First-principles data

Compound  Space group  Case  Theory  Remark  Result
zinc-blende GaSb  F-43m, No. 216  (Vac_Sb + H_i) complex, charge 0, atom: Sb with 4 Ga at 2.61 to 2.69 Å, 4.4 Å from the defect  PBEsol ΔSCF on r²SCAN geometries  such values missed their lab check, which had only other elements; one k-point can split like atoms by about 0.3 eV  core-level Sb 3d binding-energy shift (relative to the perfect crystal) 0.10 eV
rutile GeO2  -  (Al_Ge + Sb_Ge) complex, charge 0, atom: Sb with 6 O at 1.93 to 1.97 Å, part of the defect  r²SCAN ΔSCF  such values missed their lab check, which had only other elements  core-level Sb 3d binding-energy shift (relative to Sb on Ge's site at charge +1) -0.44 eV; initial-state part of the Sb 3d shift (relative to Sb on Ge's site at charge +1) -0.46 eV; final-state (screening) part of the Sb 3d shift (relative to Sb on Ge's site at charge +1) 0.02 eV